Computed values

When Se incorporated on the S sublattice (5-fold site) in MnSbS2Cl (Pnma) (on 1 of 16 sublattice sites) is calculated with DFT (LDA) (remark: not the ground state), the total spin magnetic moment of the cell is 40 μ_B and the highest spin moment of any atom is 4.712 μ_B.
We ran PBEsol+SOC on Pt incorporated on the Nb sublattice in GdNbO4 (C2/c) (on 1 of 4 sublattice sites) (remark: doubtful) and found that its total spin magnetic moment of the cell is 28.41 μ_B, its highest spin moment of any atom is 6.750 μ_B and its largest magnitude of the atomic orbital moment μL is 0.086 μ_B.
When Ru substituting for Ga in chalcopyrite CuGaSe2 (I-42d) (1 in 8) is calculated with DFT-PBEsol, the total spin magnetic moment of the cell is 0.985 μ_B and the highest spin moment of any atom is 0.550 μ_B.
We ran DD-RSH-CAM on a neutral P vacancy (site 2 of 8) in In3GaAl4P8 (Pm) (32-atom cell) (remark: doubtful) and found that its total spin magnetic moment of the cell is 0.500 μ_B and its highest spin moment of any atom is 0.075 μ_B.
When a neutral K vacancy in K2Li2PbO4 (C2/m) (27 atoms per supercell) is calculated with r²SCAN+rVV10, the total spin magnetic moment of the cell is 1 μ_B and the highest spin moment of any atom is 0.508 μ_B.
When neutral antisite Ga on the I sublattice (next to 2 Ga, 3 K and 1 Na) in K2NaGaI4 (P2/m) (32 atoms per supercell) is calculated with SCAN, the total spin magnetic moment of the cell is 2 μ_B and the highest spin moment of any atom is 0.367 μ_B.
When Sn incorporated on the Ta sublattice in perovskite KTaO3 (on 1 of 8 sublattice sites) is calculated with BEEF-vdW (remark: doubtful), the total spin magnetic moment of the cell is 0.319 μ_B and the highest spin moment of any atom is 0.027 μ_B.
We ran DFT-r2SCAN on a neutral Bi vacancy (site 2 of 2) in RuAgBi2O6 (R3) (30 atoms per supercell) and found that its total spin magnetic moment of the cell is 6 μ_B and its highest spin moment of any atom is 1.437 μ_B.
When Sb substituting for Si in Zn2GeSi2O8 (C2/m) (10% Sb) is calculated with DFT-r2SCAN, the total spin magnetic moment of the cell is 1 μ_B and the highest spin moment of any atom is 0.216 μ_B.
We ran DFT-PBEsol on Bi substituting for Re in BaReF6 (R-3m) (1 in 8) and found that its total spin magnetic moment of the cell is 20 μ_B and its highest spin moment of any atom is 1.636 μ_B.
We ran DFT-PBEsol on vanadium incorporated on the Cu sublattice in stannite Cu2ZnSnS4 (on 1 of 8 sublattice sites) (remark: doubtful: the cell isn't fully relaxed) and found that its total spin magnetic moment of the cell is 1.417 μ_B and its highest spin moment of any atom is 1.283 μ_B.
We ran r²SCAN+rVV10 on Nb incorporated on the Ag sublattice in chalcopyrite AgInS2 (on 1 of 8 sublattice sites) (remark: doubtful: the moment doesn't fit the electron count, so bands are partly filled on this k-mesh) and found that its total spin magnetic moment of the cell is 0.883 μ_B and its highest spin moment of any atom is 0.755 μ_B.
When a neutral Si vacancy (site 2 of 2) in SnSi2Ge3 (P63mc) (36-atom cell) is calculated with SCAN0 (remark: doubtful: the moment doesn't fit the electron count, so bands are partly filled on this k-mesh), the total spin magnetic moment of the cell is 1 μ_B and the highest spin moment of any atom is 0.097 μ_B.
We ran DFT-r2SCAN on Ga substituting for Hg in Li2HgBr4 (P-42m) (1 in 4) (remark: doubtful) and found that its total spin magnetic moment of the cell is 0.407 μ_B and its highest spin moment of any atom is 0.054 μ_B.
We ran DFT-HSE06 on Ge incorporated on the As sublattice (next to 1 Al and 3 Ga) in GaAl2As3 (P3m1) (on 1 of 12 sublattice sites) (remark: doubtful) and found that its total spin magnetic moment of the cell is 0.000 μ_B and its highest spin moment of any atom is 0.000 μ_B.
We ran DFT-r2SCAN on a neutral Br vacancy (2-fold site) in CaTl2Br4 (P-1) (35 atoms per supercell) and found that its total spin magnetic moment of the cell is 1.001 μ_B and its highest spin moment of any atom is 0.098 μ_B.
We ran DFT-HSE06 on Pt incorporated on the Zn sublattice in chalcopyrite ZnSiP2 (25% Pt doping) (remark: doubtful) and found that its total spin magnetic moment of the cell is 0.000 μ_B.
We ran DFT-PBEsol on neutral antisite Sr on the Ga sublattice in SrCaGa4O8 (Imm2) (28 atoms per supercell) and found that its total spin magnetic moment of the cell is 1 μ_B and its highest spin moment of any atom is 0.220 μ_B.
When Ge incorporated on the N sublattice (site 4 of 6) in SrMoN3 (P1) (on 1 of 18 sublattice sites) is calculated with DFT-r2SCAN, the total spin magnetic moment of the cell is 1 μ_B and the highest spin moment of any atom is 0.286 μ_B.
We ran DFT-r2SCAN on Pb incorporated on the Ga sublattice in Zn2GaNO2 (Cmc2_1) (on 1 of 6 sublattice sites) (remark: doubtful) and found that its total spin magnetic moment of the cell is 0.926 μ_B.
We ran LDA+U on W incorporated on the vanadium sublattice in MgV2O5 (Cmcm) (on 1 of 12 sublattice sites) (remark: doubtful: the moment doesn't fit the electron count, so bands are partly filled on this k-mesh) and found that its total spin magnetic moment of the cell is 11.87 μ_B and its highest spin moment of any atom is 1.132 μ_B.
We ran DFT-r2SCAN on Pb incorporated on the In sublattice (site 1 of 2) in YScInN3 (C2) (on 1 of 6 sublattice sites) and found that its total spin magnetic moment of the cell is 1 μ_B and its highest spin moment of any atom is 0.173 μ_B.
When Hf substituting for Ni in Ni2GeO4 (Fd-3m) (1 in 8) is calculated with DFT-PBEsol, the total spin magnetic moment of the cell is 12.04 μ_B and the highest spin moment of any atom is 1.519 μ_B.
We ran vdW-DF-cx+SOC on a neutral In vacancy (site 2 of 4) in In4AlP4Sb (Cm) (30 atoms per supercell) (remark: doubtful: the moment doesn't fit the electron count, so bands are partly filled on this k-mesh) and found that its total spin magnetic moment of the cell is 0.815 μ_B, its highest spin moment of any atom is 0.140 μ_B and its largest magnitude of the atomic orbital moment μL is 0.001 μ_B.